DFT results

Formula & Symmetry & Case & expt. & Theory & Remark & Result \\
\hline
(010) FeNiB$_{2}$ surface & P2$_{1}$/m & thickness t = 4.5 Å & - & PET-OMat-S (machine-learned potential) & - & E$_{surf}$ 2.81 J/m^2 \\
(11-20) dinickel germanide surface & P6$_{3}$/mmc & thickness t = 4.0 Å & - & GGA-PBEsol & - & near-Fermi-level density of states (DOS, window half-width ≈ 0.2 eV) 1.054 states/eV per atom \\
(11-20) InSc$_{2}$N$_{3}$ surface & P3m1 & thickness t = 5.2 Å & - & DFT-LDA & - & CBM depth below vacuum 3.37 eV \\
(10-10) hcp lead surface & - & thickness t = 17.9 Å & Pb (Fm-3m): work function = 3.97 eV (photoelectric) & DFT-LDA & - & WF 3.77 eV \\
BaPb & Cmcm & (010) surface, 12.9 Å film & - & PW91 & - & WF 2.06 eV \\
(010) CoNiSi$_{2}$ surface & Pmc2$_{1}$ & thickness t = 11.5 Å & - & PET-OMat-S (machine-learned potential) & - & E$_{surf}$ 2.89 J/m^2 \\
AgNaO$_{4}$Sc$_{2}$ & C2/m & - & - & DFT-LDA & doubtful: it includes the strain energy of another functional's geometry & heat of formation -2.80 eV atom⁻¹ \\
zircon-type yttrium arsenate & I4$_{1}$/amd & neutral native yttrium interstitial (Y$_\text{i}$), supercell of 36 atoms & - & HSE & doubtful & theoretical widest gap in the density of states around E$_{F}$ 1.095 eV \\
(010) ordered Cd$_{0.6}$Hg$_{0.2}$Zn$_{0.2}$Te surface & Cm & thickness t = 9.1 Å & - & PBE+D3(BJ) & doubtful: it includes the strain energy of another functional's geometry & E$_{surf}$ 0.35 J/m^2 \\
MoSi2-type Au2Al & I4/mmm & (110) surface, 11.7 Å film & - & DFT-LDA & - & WF 4.99 eV \\
ordered Sc$_{0.75}$Al$_{0.125}$In$_{0.125}$N & P2 & - & - & DFT-LDA & - & theoretical bandgap energy 0.65 eV \\
arsenic & - & tellurium at a substitutional site (Te$_\text{As}$) in a sheet, substitution level 1/32 & - & GGA-PBE & - & theoretical energy gap between occupied and unoccupied states 0.000 eV \\
(11-20) lithium indium telluride surface & P3m1 & thickness t = 4.5 Å & - & GGA-PBEsol & - & CBM depth below vacuum 3.70 eV \\
Pb$_{2}$AlNbO$_{6}$ & P4/mmm & neutral lead-on-aluminum antisite defect (Pb$_\text{Al}$), supercell of 40 atoms & - & DFT-LDA & doubtful & total spin moment per cell 0.104 μ_B; maximum spin magnetic moment on a single atom 0.010 μ_B \\
MgZn$_{2}$S$_{2}$Se & P3m1 & neutral magnesium-site vacancy (V$_\text{Mg}$), relative to the pure elements, supercell of 24 atoms & - & GGA-PBE & - & formation energy 5.22 eV \\
(010) Li$_{3}$Zn$_{2}$SbO$_{6}$ surface & C2/m & thickness t = 13.4 Å & - & DFT-LDA & - & E$_{surf}$ 1.20 J/m^2 \\
(11-20) CuPt-type In$_{0.5}$Al$_{0.5}$P surface & - & thickness t = 4.1 Å & - & optB88-vdW & doubtful: it includes the strain energy of another functional's geometry & E$_{surf}$ 0.72 J/m^2 \\
GeSi3 & P-3m1 & - & - & GGA-PBEsol & - & theoretical widest gap in the density of states around E$_{F}$ 0.278 eV; theoretical energy gap between occupied and unoccupied states 0.278 eV \\
(10-10) CoNi surface & R-3m & thickness t = 3.5 Å & - & AM05 & - & WF 4.30 eV \\
RuAl2 & P-3m1 & (10-10) surface, 14.8 Å film & - & r²SCAN & doubtful: it includes the strain energy of another functional's geometry & E$_{surf}$ 1.73 J/m^2 \\
Co & - & (0001) film, about 14 Å thick & - & GGA-PBE & - & near-Fermi-level density of states (DOS, window half-width ≈ 0.2 eV) 0.906 states/eV per atom; spin polarization near the Fermi level -66.09 %; maximum spin magnetic moment on a single atom 1.693 μ_B \\
ordered Li$_{9}$Si$_{1.5}$Ge$_{2.5}$ & P3m1 & - & - & PW91 & - & heat of formation -0.34 eV atom⁻¹ \\
(010) MgScGe$_{2}$ surface & Amm2 & thickness t = 4.0 Å & - & GGA-PBEsol & - & near-Fermi-level density of states (DOS, window half-width ≈ 0.2 eV) 0.778 states/eV per atom \\
In$_{5}$GaSe$_{5}$S & Cm & ultrathin sheet, N = 2 layers & - & DFT-LDA & doubtful & CBM depth below vacuum 4.69 eV \\